Calculated properties

compound & system & functional & remark & Hf 4f7/2 core-electron binding energy (CEBE) from the adsorbate-free substrate's vacuum level on a scale anchored to one measured line [eV] \\
\hline
OH-terminated m-HfO2(-111) (terminal OH: 2.3 nm⁻², bridging OH: 2.3 nm⁻²) & surface Hf atom (bonded to 6 O, and to O of the adsorbate; 1.6 Å below the adsorbate-free surface's top heavy atom) beside the adsorbed product of the step O-Hf(MeCp)2(OMe)* + H2O → O-Hf(MeCp)2(OH)* + MeOH (earlier: Hf(MeCp)2Me(OMe) binds at O-H and loses Me as CH4), surface concentration Γ = 0.76 nm⁻² & r2SCAN ΔSCF on r2SCAN+rVV10 geometries & its lab check passed, but had no case like this; its calibration, in a metal, may not carry over; the product may have lower forms; less sure for a transition metal in a compound & 21.48 \\